According to WC, Pt$_{8}$V (110) (No. 139) (11.7 Å film) (remark: doubtful: it includes the strain energy of another functional's geometry) has a surface energy σ of 2.22 J/m^2.
According to SevenNet-l3i5 (machine-learned potential), Cu$_{2}$GaMn (110) (No. 225) (8.3 Å film) has a surface energy σ of 1.06 J/m^2.
At the r2SCAN level, Co$_{3}$Ga$_{2}$Mn (010) (No. 65) (11.9 Å film) (remark: doubtful) shows a surface energy σ of 1.39 J/m^2.
At the PBEsol level, Ba$_{3}$Sr$_{4}$ (101) (No. 139) (14.2 Å film) shows a surface energy σ of 0.40 J/m^2.
At the r²SCAN+SOC level, SbScSr (100) (No. 129) (11.3 Å film) (remark: doubtful: it includes the strain energy of another functional's geometry) shows a surface energy σ of 0.81 J/m^2.
According to r2SCAN, Al$_{2}$CTa$_{3}$ (001) (No. 213) (5.3 Å film) has a surface energy σ of 2.98 J/m^2.
According to HSE06, Ag$_{2}$Al$_{3}$ (10-11) (No. 166) (7.6 Å film) (remark: doubtful: it includes the strain energy of another functional's geometry) has a surface energy σ of 0.93 J/m^2.
At the HSE06 level, AuHfIn (11-20) (No. 187) (7.0 Å film) (remark: doubtful: it includes the strain energy of another functional's geometry) shows a surface energy σ of 1.36 J/m^2.
According to BEEF-vdW, the (100) surface of Ir8Cu (I4/mmm) (16.2 Å film) (remark: doubtful: it includes the strain energy of another functional's geometry) has a surface energy σ of 2.84 J/m^2.
At the HSE06 level, CuNiRu$_{2}$ (110) (No. 123) (9.0 Å film) (remark: doubtful: it includes the strain energy of another functional's geometry) shows a surface energy σ of 2.63 J/m^2.
According to PET-OMat-S (machine-learned potential), FeGeRuTi (110) (No. 216) (8.3 Å film) has a surface energy σ of 2.17 J/m^2.
At the HSE06 level, O$_{12}$ReSc$_{6}$ (10-11) (No. 148) (11.7 Å film) shows a surface energy σ of 1.34 J/m^2.